Simulation summary

| Crystal | Space group | System | Theory | Remark | Largest displacement magnitude among host-lattice atoms [angstrom] |
|---|---|---|---|---|---|
| Ga₂NAs | R3m, #160 | Hᵢ[0], 28-atom supercell | GGA-PBE | - | 0.686 |
| Ag₃In₂BiO₆ | C2/m, #12 | Biᵢ[0], 36-atom supercell | GGA-PBEsol | - | 1.464 |
| TaSnSe₄ | P-3m1, #164 | Cuᵢ[0], 24-atom supercell | PBE+D3(BJ) | - | 0.327 |
| wurtzite magnesium oxide | - | Hᵢ[0], 36-atom supercell | GGA-PBEsol | - | 0.793 |
| Mo₄SSe₇ | Pm, #6 | Hᵢ[0], 24-atom supercell | r2SCAN+D3(BJ) | - | 0.055 |
| alpha-zirconium monosilicide | - | Siᵢ[0], 32-atom supercell | GGA-PBEsol | - | 0.313 |
| half-Heusler LuNiSb | F-43m, #216 | Oᵢ[0], 24-atom supercell | r²SCAN | - | 0.477 |
| CoF2 | P42/mnm | neutral F interstitial, 24-atom cell | GGA-PBEsol | - | 0.469 |
| Cu₂Zn | I4/mmm, #139 | Nᵢ[0], 27-atom supercell | GGA-PBEsol | - | 0.251 |
| titanium orthosilicate (TiSiO₄) | I-4, #82 | Liᵢ[0], 24-atom supercell | GGA-PBE | - | 0.486 |
| Sn₂GeSi₃N₈ | Pm, #6 | Vac_N[0] (site 2 of 8), 28-atom supercell | GGA-PBE | - | 0.218 |
| BNbO4 | I41/amd | neutral O interstitial, 36-atom cell | GGA-PBEsol | - | 0.843 |
| Si2CO6 | C2 | neutral Si interstitial, 36-atom cell | GGA-PBE | - | 0.920 |
| KMgP | Cmme, #67 | Hᵢ[0], -4.5% biaxial strain in the (110) plane of the ordered structure, 24-atom supercell | GGA-PBEsol | - | 0.110 |
| Na2TaNbO6 | C2 | neutral Nb interstitial, 30-atom cell | r²SCAN | - | 2.692 |
| cubic perovskite barium stannate | - | Liᵢ[0], 35-atom supercell | GGA-PBEsol | - | 0.371 |
| InGaAlSb₃ | Cm, #8 | Sbᵢ[0], 36-atom supercell | GGA-PBEsol | - | 1.453 |
| HfZnO3 | R32 | neutral O interstitial, 40-atom cell | GGA-PBEsol | - | 0.731 |
| HfTiSSe3 | P3m1 | neutral Ti interstitial, 24-atom cell | PBE+D3(BJ) | - | 0.105 |
| ScInSi2O7 | C2 | neutral O vacancy (site 1 of 4), 33-atom cell | r²SCAN | - | 0.606 |
| Mo₂SSe₃ | P3m1, #156 | Moᵢ[0], 24-atom supercell | PBE+D3(BJ) | - | 1.027 |
| InAlS3 | R3c | neutral Al interstitial, 30-atom cell | r²SCAN | - | 1.749 |
| BeCd₃Zn₂S₆ | P3m1, #156 | Xeᵢ[0], 36-atom supercell | r²SCAN | doubtful: the cells may differ in a second way, such as a distortion that only some of them made, so their differences needn't come from the stated change | 2.258 |
| Ge₅SiN₈ | R-3m, #166 | Oᵢ[0], 28-atom supercell | GGA-PBE | - | 0.632 |
| zirconium trichloride (ZrCl₃) | P6₃/mcm, #193 | Nᵢ[0], 24-atom supercell | PBE+D3(BJ) | - | 1.085 |
| ZrTiN₂ | R-3m, #166 | Nᵢ[0], 28-atom supercell | GGA-PBEsol | - | 0.651 |
| ScInO₃ | P6₃/mmc, #194 | Scᵢ[0], 30-atom supercell | GGA-PBEsol | - | 0.987 |
| cubic gallium arsenide | - | Gaᵢ[0], 32-atom supercell | GGA-PBE | - | 0.122 |
| Co₄NiSi₁₀ | P-1, #2 | Siᵢ[0], 30-atom supercell | GGA-PBE | - | 1.951 |
| β-indium(I) chloride | - | Fᵢ[0], 24-atom supercell | GGA-PBE | - | 0.470 |
| Ga3AlN3P | P3m1 | neutral Al vacancy, 32-atom cell | GGA-PBEsol | - | 0.444 |
| NiAs-type aluminum arsenide | P6₃/mmc, #194 | Alᵢ[0], 72-atom supercell | r²SCAN | - | 0.358 |